Simulation summary

formula, space group, theory, Vzz(C) [×10²¹ V/m²], C-site field-gradient asymmetry parameter, Vzz(Se) [×10²¹ V/m²], Se-site field-gradient asymmetry parameter, Vzz(S) [×10²¹ V/m²], S-site field-gradient asymmetry parameter
monoclinic Y6C2Se2S, No. 12, r2SCAN, -0.13, 0.17, -1.03, 0.47, 0.69, 0.99